Formula; Symmetry; Case; Theory; Remark; Result
alpha-quartz SiO2; P3221; interstitial Fe, net spin 4 μB at charge +2 and 3 μB at charge +1; r²SCAN; such energies were too low in their lab check; "vertical transition energy for radiative electron capture, initial charge state +2 2.77 eV; E_opt (vertical), electron photoionization to the conduction band from charge +1 5.00 eV; E_em for hole capture at q = +1 (vertical, if radiative) 1.61 eV; vertical photoionization energy for hole emission from charge state +2 3.83 eV"
AlN(10-10), with one F on each top Al and one H on each top N, after replacing 4.3 N per nm² by 3 F each; -; 0.93 nm^2 surface supercell; r2SCAN+rVV10; "a rebuilt layer, which a real surface needn't reach; from a provisional projection"; "back-bond strength as mean ICOHP before modification, Al–N bonds that stay intact at surface Al bonding to 1 added F -5.56 eV; avg. ICOHP (Al–N back bonds, intact), after modification, surface Al bound to 1 added F -5.78 eV"
amorphous Ta2N; -; melt-quenched; GGA-PBEsol; a learned potential made the glass; "gravimetric density 15.0 g/cc; volume change from the P-3m1 crystal with as many atoms (uncertain by 0.5 points or more) 5.1 %"
ferroelectric orthorhombic hafnium dioxide; -; N–vacancy defect pair (NO–VO), charge 0, spin 1/2, on the O site with 3 Hf at a mean 2.10 Å and the O site with 4 Hf at a mean 2.18 Å, about C1 symmetry, nucleus: O with 3 Hf at 2.06 to 2.15 Å, 2.1 Å from the atom with the most spin; HSE; the electron may be partly the host's own; "principal component of A(¹⁷O) with the smallest absolute value -8.08 MHz; ¹⁷O HFC principal value A_ii (second largest in magnitude) -8.38 MHz; oxygen-17 hyperfine interaction tensor eigenvalue farthest from zero -17.7 MHz; core spin-polarisation contribution to A_iso(¹⁷O) 2.24 MHz"